Simulation summary

* C10H8CoN14 in C2/c: r2SCAN+rVV10 shifted to the HSE06 gap n_∞ 1.75, ε_inf 3.07, index of refraction at 589 nm 1.79, zero-frequency electronic birefringence Δn(0) 0.127, birefringence (λ = 589 nm) 0.138, Abbe number 24
* ScVF6 in Fm-3m: r2SCAN+U shifted to the HSE06 gap n_∞ 1.46, ε_inf 2.13, index of refraction at 589 nm 1.47, Abbe number 53, direct absorption onset at α = 1 μm⁻¹ 3.74 eV, computed absorption edge offset above E_g 0.18 eV
* LiBa2TcN4 in P2_1/m: r2SCAN shifted to the HSE06 gap n_∞ 2.43, ε_inf 5.91, index of refraction at 589 nm 2.61, zero-frequency electronic birefringence Δn(0) 0.056, birefringence (λ = 589 nm) 0.080, direct absorption onset at α = 1 μm⁻¹ 2.75 eV
* antifluorite Rb2Se in Fm-3m: r2SCAN+rVV10 shifted to the HSE06 gap n_∞ 1.82, ε_inf 3.30, index of refraction at 589 nm 1.91, Abbe number 10, direct absorption onset at α = 1 μm⁻¹ 3.07 eV, computed absorption edge offset above E_g 0.35 eV
* Sr3BiAlO6 in P2_1/c: r2SCAN shifted to the HSE06 gap n_∞ 1.98, ε_inf 3.91, index of refraction at 589 nm 2.03, zero-frequency electronic birefringence Δn(0) 0.019, birefringence (λ = 589 nm) 0.025, Abbe number 24
* Cs3Cr2Br9 in P63/mmc: r2SCAN+U+rVV10 shifted to the HSE06 gap n_∞ 1.93, ε_inf 3.71, index of refraction at 589 nm 2.01, zero-frequency electronic birefringence Δn(0) 0.020, birefringence (λ = 589 nm) 0.026, Abbe number 13
* Li3Bi2PuSe6 in C2/m: r2SCAN shifted to the HSE06 gap n_∞ 2.82, ε_inf 7.94, index of refraction at 589 nm 3.06, zero-frequency electronic birefringence Δn(0) 0.100, birefringence (λ = 589 nm) 0.130, direct absorption onset at α = 1 μm⁻¹ 2.97 eV
* Fe3Cr2P6TeO24 in R3: r2SCAN+U shifted to the HSE06 gap n_∞ 1.91, ε_inf 3.64, index of refraction at 589 nm 1.99, zero-frequency electronic birefringence Δn(0) 0.029, birefringence (λ = 589 nm) 0.052, direct absorption onset at α = 1 μm⁻¹ 2.63 eV
* C5H5BF3NO in P-1: r2SCAN+rVV10 shifted to the HSE06 gap n_∞ 1.72, ε_inf 2.97, index of refraction at 589 nm 1.80, zero-frequency electronic birefringence Δn(0) 0.578, birefringence (λ = 589 nm) 0.728, direct absorption onset at α = 1 μm⁻¹ 3.84 eV
* Rb3Bi5Cu2S10 in Pnnm: r2SCAN shifted to the HSE06 gap+SOC n_∞ 3.03, ε_inf 9.19, index of refraction at 589 nm 3.73, zero-frequency electronic birefringence Δn(0) 0.223, birefringence (λ = 589 nm) 0.382, direct absorption onset at α = 1 μm⁻¹ 1.15 eV
* Li3PoO3(OH) in P2_1/m: r2SCAN+rVV10 shifted to the HSE06 gap n_∞ 1.87, ε_inf 3.51, index of refraction at 589 nm 1.92, zero-frequency electronic birefringence Δn(0) 0.058, birefringence (λ = 589 nm) 0.065, Abbe number 29
* Na3PrI6 in C2: r2SCAN+rVV10 shifted to the HSE06 gap n_∞ 1.93, ε_inf 3.74, index of refraction at 589 nm 2.00, zero-frequency electronic birefringence Δn(0) 0.008, birefringence (λ = 589 nm) 0.010, Abbe number 19